Computed values

## vitreous GeS2, reaction Ge-S + H2S → Ge-SH + H-S of one molecule with one Ge-S bond, product state for one 2.14 Å Ge–S bond chosen for a low-energy transition state, attacked Ge bonded to 3 S, leaving S bonded to 2 Ge with a bond angle of 100°
r²SCAN+rVV10 results
remark: a learned potential made the glass; the attacked bond doesn't fully break
distance from the attacked Ge to the leaving S: 2.40 Å
distance from the attacked Ge to the molecule's S: 2.17 Å
distance from the molecule's S to the transferred H: 4.60 Å
distance from the leaving S to the transferred H: 1.35 Å